DFT results

At the r2SCAN level, Hf on W's site in amorphous W2N (mean over sites) (remark: a learned potential made the glass) shows a Bader charge of Hf of 1.40 e, a Bader volume of Hf of 12.9 Å³, a magnetic moment of Hf of 0.0 μB and a distance from Hf to its nearest atom of 2.39 Å.

According to r2SCAN on r2SCAN+rVV10 geometries, a Hf atom (in F4Hf; bonded to 4 F, and to Cl of the surface) of reacted HfF4 (turned into ClF4Hf (with Cl from the slab, on Si)) on Si(100)-(2×1), with one Cl on each dimer atom (coverage 0.85 per nm²) (remark: other products may be lower; less sure, as electrons probably drifted into a level that the hole pulls down) has a Bader charge of Hf (with the core hole, counting its charge) of 2.81 e and an adsorbate's gain of Bader electrons with the core hole (which overstates the charge transfer) of 0.42.

According to r2SCAN on r2SCAN+rVV10 geometries, a Hf atom (in C4H12HfN2; bonded to 2 N, and to 3 O of the surface) of the adsorbed product of the step O-H* + O-Hf(NMe2)3* → (O)2Hf(NMe2)2* + HNMe2 (earlier: Hf(NMe2)4 binds at O-H and loses NMe2 as HNMe2) on hydroxylated h-La2O3(0001) with 10.0 OH nm⁻² (at a coverage of 0.83/nm²) (remark: one of several forms of this termination; the surface is metastable, as it has a lower form; the product may have lower forms) has a Bader charge of Hf (ground state) of 2.45 e.

At the r2SCAN on r2SCAN+rVV10 geometries level, a surface Hf atom (bonded to 6 O, and to N of the adsorbate; 1.7 Å below the adsorbate-free surface's top heavy atom; one of 2 alike) beside the adsorbed product of the step O-Hf(NMe2)3* → O-Hf(NMe2)(NMeCH2)* + HNMe2 (earlier: Hf(NMe2)4 binds at O-H and loses NMe2 as HNMe2) on hydroxylated m-HfO2(-111) slab with 2.3 singly coordinated and 2.3 bridge-bonded OH groups per nm² of surface (at a coverage of 0.76/nm²) (remark: the product may have lower forms) shows a Bader charge of Hf (ground state) of 2.63 e, a Bader charge of Hf (with the core hole, counting its charge) of 2.72 e and a range of the initial-state Hf 4f7/2 shifts over the like atoms (highest less lowest) of 0.25 eV.

At the r2SCAN on r2SCAN+rVV10 geometries level, a Hf atom (bonded to 3 N and 5 C) of intact adsorbed HfCp(NMe2)3 on clean W(110) (at a coverage of 0.88/nm²) shows a Bader charge of Hf (ground state) of 2.08 e, a Bader charge of Hf (with the core hole, counting its charge) of 1.71 e and an adsorbate's gain of Bader electrons with the core hole (which overstates the charge transfer) of 1.12.

According to r2SCAN+rVV10, one Hf atom on a substrate-free 1T-PtS2 single layer with an isolated S vacancy in the upper atomic plane of S (adsorbed from below) has a Bader charge of Hf of 1.66 e, a Hirshfeld moment of Hf of 0.54 μB, a net spin moment of 2 μB, a shortest Hf-S distance of 2.34 Å and a shortest Hf-Pt distance of 3.04 Å.

According to r2SCAN, Hf on Ru's site in amorphous Ru50Ta50 (mean over sites) (remark: a learned potential made the glass) has a Bader charge of Hf of 1.25 e, a Bader volume of Hf of 13.2 Å³, a magnetic moment of Hf of 0.0 μB and a distance from Hf to its nearest atom of 2.58 Å.

At the r2SCAN on r2SCAN+rVV10 geometries level, a Hf atom (in C11H25HfN3; bonded to 3 N and 5 C, and to O of the surface) of reacted HfCp(NMe2)3 (turned into C11H25HfN3 (with H2 from the slab, on O)) on α-quartz SiO2(0001) with 9.7 geminal silanols per nm² (coverage 0.70 per nm²) (remark: other products may be lower) shows a Bader charge of Hf (ground state) of 2.38 e, a Bader charge of Hf (with the core hole, counting its charge) of 2.35 e and an adsorbate's gain of Bader electrons with the core hole (which overstates the charge transfer) of 0.21.

According to r2SCAN on r2SCAN+rVV10 geometries, a Hf atom (bonded to 4 O, and to O and Ru of the surface) of intact adsorbed Hf(OMe)4 on Ru(0001) surface with a 1/4 ML p(2×2) oxygen adlayer in hcp hollow sites (at a coverage of 0.99/nm²) has a Bader charge of Hf (ground state) of 2.51 e, a Bader charge of Hf (with the core hole, counting its charge) of 2.51 e and an adsorbate's gain of Bader electrons with the core hole (which overstates the charge transfer) of 0.72.

According to r2SCAN, a native O interstitial next to a native O interstitial (O_i–O_i) in ordered Hf0.5Zr0.5O2 in Pc, no. 7 (ferroelectric orthorhombic phase with alternating (001) planes of Hf and Zr, q = 0, at the O site neighboring 2 Zr at 2.04–2.16 Å and 1 Hf at 2.13 Å) has a Bader charge of Hf (one atom 2.9 Å from the defect's centre) of 2.66 e, a Bader charge of O (one atom 3.0 Å from the defect's centre) of -1.35 e, a Bader charge of O (one atom 3.1 Å from the defect's centre) of -1.34 e, a Bader charge of O (mean over 2 atoms 3.3 Å from the defect's centre) of -1.31 e, a Bader charge of Hf (one atom 3.4 Å from the defect's centre) of 2.66 e and a Bader charge of O (one atom 3.4 Å from the defect's centre) of -1.31 e.

According to r2SCAN, a Hf atom (bonded to 5 O at 2.03 to 2.49 Å and 1 W at 3.23 Å; 2.7 Å into the monoclinic HfO2(010) from the electrode's outer plane) in a stack of monoclinic HfO2(010) between W(110) electrodes (remark: one small model of the interface) has a Bader charge of Hf (ground state) of 2.33 e and a gain of electrons on the atom with a core hole (in the bands within about 1 eV of the Fermi level) of 0.51.

According to r2SCAN on r2SCAN+rVV10 geometries, a Hf atom (in Cl3Hf; bonded to 3 Cl, and to 3 N of the surface) of the adsorbed product of the step HfCl4 → HfCl3* + Cl* on clean β-Si3N4(0001) slab (at a coverage of 0.67/nm²) (remark: the surface is metastable, as it has a lower form; the product may have lower forms; less sure, as electrons probably drifted into a level that the hole pulls down) has a Bader charge of Hf (with the core hole, counting its charge) of 2.34 e and an adsorbate's gain of Bader electrons with the core hole (which overstates the charge transfer) of 0.81.

According to r2SCAN on r2SCAN+rVV10 geometries, a Hf atom (bonded to 4 Cl, and to 3 O of the surface) of intact adsorbed HfCl4 on bare α-Al2O3 (0001) substrate (at a coverage of 0.73/nm²) (remark: at best metastable, as a reacted form is lower) has a Bader charge of Hf (ground state) of 2.50 e, a Bader charge of Hf (with the core hole, counting its charge) of 2.52 e and an adsorbate's gain of Bader electrons with the core hole (which overstates the charge transfer) of 0.42.

At the r2SCAN on r2SCAN+rVV10 geometries level, a Hf atom (in Cl3Hf; bonded to 3 Cl, and to 2 O of the surface) of the adsorbed product of the step HfCl4 → HfCl3* + Cl* on pristine Cu2O(111) (at a coverage of 0.81/nm²) (remark: another termination may be more stable; the surface is metastable, as it has a lower form; the product may have lower forms; less sure, as electrons probably drifted into a level that the hole pulls down) shows a Bader charge of Hf (with the core hole, counting its charge) of 2.42 e and an adsorbate's gain of Bader electrons with the core hole (which overstates the charge transfer) of 0.64.

At the r2SCAN (VASP) level, Hf on Si's site at the single Shockley stacking fault (3,1) on (0001) in SiC in P63mc (4H polytype, Zhdanov numbers counted towards the Si face, charge 0) shows a Bader charge of Hf (on the site nearest the fault plane) of 2.0 e, a shortest Hf-C distance (on the site nearest the fault plane) of 2.087 Å, a displacement of Hf off its site (on the site nearest the fault plane) of 0.00 Å, a Bader charge of Hf (far from the fault) of 2.0 e, a shortest Hf-C distance (far from the fault) of 2.091 Å and a displacement of Hf off its site (far from the fault) of 0.07 Å.

According to r2SCAN on r2SCAN+rVV10 geometries, a Hf atom (bonded to 3 N and 5 C) of intact adsorbed HfCp(NMe2)3 on clean Ir(111) (at a coverage of 0.98/nm²) has a Bader charge of Hf (ground state) of 2.21 e, a Bader charge of Hf (with the core hole, counting its charge) of 1.99 e and an adsorbate's gain of Bader electrons with the core hole (which overstates the charge transfer) of 0.94.

At the r2SCAN level, Y on the Hf site (YHf) in HfSiO4 in I4_1/amd, no. 141 (charge -1, atom: Hf with 8 O at 2.09 to 2.33 Å, 3.6 Å from the defect) shows a Bader charge of Hf (ground state) of 2.73 e and a change in the Bader charge of Hf (from the perfect crystal) of -0.01 e.

At the r2SCAN on r2SCAN+rVV10 geometries level, a Hf atom (in Cl3Hf; bonded to 3 Cl, and to 2 F and O of the surface) of reacted HfCl4 (split into Cl3Hf (on F, O and Zn) and Cl (on Zn)) on fluorinated wurtzite ZnO(10-10), with 11.9 F per nm² (at a coverage of 0.75/nm²) (remark: the surface is metastable, as it has a lower form; other products may be lower; less sure, as electrons probably drifted into a level that the hole pulls down) shows a Bader charge of Hf (with the core hole, counting its charge) of 2.65 e and an adsorbate's gain of Bader electrons with the core hole (which overstates the charge transfer) of 0.45.

According to r2SCAN on r2SCAN+rVV10 geometries, a Hf atom (in Cl3Hf; bonded to 3 Cl, and to As of the surface) of the adsorbed product of the step HfCl4 → HfCl3* + Cl* on bare GaAs(110) (coverage 0.74 per nm²) (remark: the product may have lower forms; less sure, as electrons probably drifted into a level that the hole pulls down) has a Bader charge of Hf (with the core hole, counting its charge) of 1.96 e and an adsorbate's gain of Bader electrons with the core hole (which overstates the charge transfer) of 0.70.

According to r2SCAN, a Hf atom (bonded to 5 O at 2.02 to 2.33 Å and 1 Al at 2.99 Å; 2.6 Å into the monoclinic HfO2(001) from the electrode's outer plane) in a stack of m-HfO2(001) between two Ti3AlC(001) contacts (remark: one small model of the interface; the stack's own moments are left out) has a Bader charge of Hf (ground state) of 2.35 e and a gain of electrons on the atom with a core hole (in the bands within about 1 eV of the Fermi level) of 0.58.

According to r2SCAN+rVV10, one Hf atom on a free-standing graphene membrane with a H-terminated nanopore made by removing one six-membered ring, with 6 rim atoms bearing one H each (relaxed adsorption geometry) has a Bader charge of Hf of 1.09 e, a Hirshfeld moment of Hf of 1.59 μB, a net spin moment of 2 μB and a shortest Hf-C distance of 2.28 Å.

According to r2SCAN, a Hf atom (bonded to 5 O at 1.99 to 2.13 Å; 2.1 Å from the defect's centre; 3.1 Å into the monoclinic HfO2(010) from the electrode's outer plane) at an O vacancy (1.6 Å into the monoclinic HfO2(010) from the electrode's outer plane) in a stack of (010)-oriented monoclinic HfO2 between two (001)-oriented TiN electrodes with O added at an areal density of 7.5 nm⁻² (remark: one small model of the interface; a lower structure may be missing) has a Bader charge of Hf (ground state) of 2.65 e and a gain of electrons on the atom with a core hole (in the bands within about 1 eV of the Fermi level) of 0.40.